First-principles data

crystal, system, functional, remark, result
indium impurity at the CSL Σ3 (112)[1-10] symmetric tilt boundary in face-centred cubic copper, solute concentration at the boundary of 1 atom/0.63 nm², r²SCAN, this method missed its lab check, "segregation energy at the most stable site, relative to a substitutional site in bulk Cu (negative = favorable segregation) -0.37 eV"
HI adsorbate on the clean (0001) surface of cobalt, "coverage 1.19 × 10¹⁴ cm⁻², molecular state", RPBE, "the same calculation in r2SCAN+rVV10 missed its lab check; at best metastable, as a reacted form is lower in r2SCAN+rVV10", "electronic adsorption energy ΔE_ads, exothermic negative 0.01 eV"
amorphous SiO2 with 4.1 OH per nm², "reaction O-H* + GaMe3 → O-GaMe2* + CH4 (first ligand exchange), 1.45 nm² cell", HSE06-D3(BJ)//r²SCAN+rVV10, one patch of a glass that a learned potential made, theoretical band gap of the thin slab before the reaction step (surface states included) 7.32 eV; top of the slab's occupied states referenced to vacuum before the step -9.10 eV; energy of the slab's lowest unoccupied state relative to the vacuum level before reaction -1.78 eV; theoretical thin-slab E_g including surface states after reaction and desorption of any gaseous byproduct 6.08 eV; post-reaction HOMO level of the slab relative to E_vac (any gaseous by-product removed) -7.63 eV; vacuum-aligned lowest empty level of the slab after reaction and purge of any gaseous product -1.55 eV
O at an interstitial site in amorphous In-Ga-Zn oxide (In:Ga:Zn = 2:3:1 at. ratio), "at a site where it rests at charge 0 as a peroxide ion, with O bonded to Ga at 2.06 Å, Ga at 2.24 Å, In at 2.28 Å, and O bonded to In at 2.19 Å, In at 2.45 Å", r²SCAN, "a learned potential made the glass; not checked against measurements, and a related check on crystals missed; a single hole may be bound too weakly; one site in one model", E_CBM - E(0/-1) 0.26 eV; E_CBM - E(-1/-2) 0.70 eV; E(0/-1) - E_VBM 1.33 eV; E(-1/-2) - E_VBM 0.89 eV
gas-phase reaction GaCl2(OMe) → GaCl(OMe) + Cl, -, CCSD(T)//PBE0-D3(BJ), not checked against measurements, DH_298 (bond dissociation enthalpy) 412.6 kJ/mol
Mg in place of Ti paired with a vacancy of O at the head-to-tail 90° domain wall on (101) in tetragonal PbTiO3, "charge 0, defect at (0.5, 0.5, 0.5) and (0.5, 0.5, 0) of the non-polar parent's cell, one defect per 89 Å² of wall", PBEsol on r²SCAN+rVV10 geometries, not checked against measurements, defect-to-DW binding energy (positive means attraction) 0.302 eV; magnitude of the defect energy difference between the two domains 0.113 eV
a single Mo adatom on Rh(110), -, transition-state theory on PBEsol, "the same calculation in r2SCAN+rVV10 missed its lab check on barriers; the adatom is metastable, as it's lower once it enters or rearranges the surface; the prefactor is assumed, and may be tenfold off", exchange rate per path with a surface atom at 25 °C 58000 s⁻¹; exchange rate per path with a surface atom at 100 °C 1.9e+06 s⁻¹; exchange rate per path with a surface atom at 250 °C 1e+08 s⁻¹; exchange rate per path with a surface atom at 400 °C 9.1e+08 s⁻¹
gas-phase dissociative ionization e⁻ + SeMe(SiH3) → SeMe⁺ + SiH3 + 2 e⁻, -, PBE0-D3(BJ)//ωB97X-D3(BJ), not checked against measurements, 0 K thermochemical limit for the reaction 11.87 eV
a-In–Ga–Zn–O with cation ratio In:Ga:Zn = 5:1:3, "O atom (bonded to 2 In and 2 Zn; 2.99 Å from the defect) at interstitial H (charge -1; as H on metal; nearest metals In at 1.8 Å, Ga at 2.0 Å, Ga at 2.6 Å, Zn at 2.8 Å and In at 3.4 Å)", LAK on r²SCAN geometries, such values missed their lab check; a learned potential made the glass; usually not the lowest form at this charge, C_Q (e²qQ/h) of ¹⁷O -2.49 MHz
Σ7 (321)[-111] symmetric tilt grain boundary in bcc Mo, "loaded normal to the GB at 0 K, lateral dimensions fixed, 30-site bicrystal, minimum width 2.7 Å, GB spacing 13 Å, 450 eV cutoff, strain relative to the clean bicrystal length, tension positive", RPBE, not fully relaxed, σ_n at ε = 15% 14.2 GPa
a 5-layer stack of WS2 in AbA CaC BcB AbA BaB stacking, "sites lettered from the bottom, anions in capitals", optB86b-vdW, not checked against measurements, mean on-site electrostatic potential of layer 2 with respect to that of layer 1 (layers labeled from the bottom) 64.4 mV; mean on-site electrostatic potential of layer 3 with respect to that of layer 2 (layers labeled from the bottom) 57.8 mV; mean on-site electrostatic potential of layer 4 with respect to that of layer 3 (layers labeled from the bottom) 57.0 mV; mean on-site electrostatic potential of layer 5 with respect to that of layer 4 (layers labeled from the bottom) -7.4 mV
gas-phase dissociative electron attachment e⁻ + La(vinyl)Cl2 → La(vinyl)Cl + Cl⁻, -, PBE0-D3(BJ)//ωB97X-D3(BJ), not checked against measurements, 0 K thermochemical limit for the reaction 1.78 eV
anatase (TiO2), "Fe_Ti, charge -1, spin 5/2, about D2d symmetry, nucleus: Ti with 6 O at 1.90 to 2.00 Å, 3.03 Å from the atom with the most spin, mean of 4 alike", r²SCAN on HSE06 geometries, not checked against measurements, C_Q(⁴⁷Ti) -4.20 MHz
bare Ir(111), "adsorbed atomic N, coverage 0.98 per nm²", r²SCAN on r²SCAN+rVV10 geometries, -, work function after adsorption 5.59 eV
the reaction Ru(CH3C(CH)CHC(CH2)CH3)(EtCp)* → Ru(EtCp)* + CH3C(CH)CHC(CH2)CH3* on Ru(0001), -, harmonic transition-state theory on r²SCAN+rVV10//rev-vdW-DF2, "the same calculation in rev-vdW-DF2 missed its lab check on barriers; the barrier may be far too high, as the path may not begin at the reactant's lowest pose", "decadic logarithm of the forward rate coefficient in s⁻¹ at 200 °C 9.7; decadic logarithm of the forward rate coefficient in s⁻¹ at 300 °C 10.2; decadic logarithm of the forward rate coefficient in s⁻¹ at 400 °C 10.6; log10 of the reverse rate constant in s⁻¹ at 300 °C, per site at unit coverages 6.3"
"H-terminated Si(100)-(2×1), one H per surface dimer atom", "reaction Mo(PhEt)2 → Mo(PhEt)* + PhEt (with further changes of bonds; Mo(PhEt)2 = bis(ethylbenzene)molybdenum), lateral cell area 1.18 nm², under 10 Pa of gas", transition-state theory on optB88-vdW//r²SCAN+rVV10, "r2SCAN+rVV10 missed its lab check on sticking probabilities; a lower path may exist; an electron probably moves on adsorption; crowded by its periodic images; from a constrained structure, not a true saddle; with estimated vibrations", "Arrhenius activation energy referenced to the adsorbed state at 250 °C 1.81 eV; log10 k_fwd (k_fwd in s⁻¹, adsorbed reactant) at 250 °C -5.2"